Computed values

1. Cl-doped 2H-WSe2 (P63/mmc, 6.25% of Se sites substituted, 2.0×10²¹ cm⁻³), bulk layered structure, periodically repeated neutral impurities, r2SCAN+rVV10 lattice of the pure host, spin-orbit coupling not included: r2SCAN on r2SCAN+rVV10 geometries (remark: not checked against measurements) unfolded-band spectral weight at kF 64 %, Cl-projected weight of the band at EF 3.4 %, site-projected band weight at the Fermi surface (replaced atom, before doping) 2.3 %
2. γ-InSe (R3m) with As on 2% of the Se sites (3.4×10²⁰ cm⁻³), bulk layered crystal, periodic array of neutral dopants, site beside 3 In (in its layer's lower half, along z), at the undoped r2SCAN+rVV10 lattice, site symmetry 3m, no spin-orbit coupling: LAK on r2SCAN+rVV10 geometries (remark: not checked against measurements; another form is close in energy, and other methods may prefer it) unfolded-band spectral weight at kF 68 %, As-projected weight of the band at EF 12 %, site-projected band weight at the Fermi surface (replaced atom, before doping) 1.4 %